Computed values

crystal, system, method, remark, result
aqueous [CoF2(OH)(H2O)3], "octahedral, singlet", B3LYP-D4/C-PCM with no outer waters, "a closed shell was kept, though an open one is lower", bond length from Co to F 1.850 Å; bond length from Co to hydroxide 1.844 Å; shortest bond length from Co to water 1.940 Å; longest bond length from Co to water 2.004 Å
CoF2(OH)(H2O)⁻ (aq), "tetrahedral, quartet", B3LYP-D4/C-PCM with no outer waters, -, bond length from Co to F 1.927 Å; bond length from Co to hydroxide 1.924 Å; bond length from Co to water 2.135 Å